{"formula": "pristine tungsten (110) substrate", "case": "surface W atom (bonded to 10 W, and to 2 Si of the adsorbate; 0.1 Å above the adsorbate-free surface's top heavy atom) beside reacted Si2H6 (split into 2 × SiH3 (on W)), 0.88 nm⁻² coverage", "xc": "RPBE ΔSCF on r2SCAN+rVV10 geometries", "remark": "its lab check passed, but had no case like this; other products may be lower", "EB(W 4f7/2) (EF = 0, calibrated to one experimental line) [eV]": 31.11, "W 4f7/2 chemical shift referenced to the substrate's own W 4f7/2 line [eV]": -0.28}